monoclinic HfO2(-111) hydroxylated to 2.3 bridged and 2.3 terminal OH groups/nm², surface O atom (bonded to 3 Hf, and to Hf of the adsorbate; 1.3 Å below the adsorbate-free surface's top heavy atom) beside the adsorbed product of the step O-H* + HfCp(NMe2)3 → O-Hf(NMe2)3* + CpH, coverage = 0.76/nm2
functional: r2SCAN+rVV10
remark: the product may have lower forms
shortest O–Hf bond length: 2.20 Å
maximum bond distance r_max(O–Hf): 2.28 Å
O–Hf bond length to the adsorbate: 2.19 Å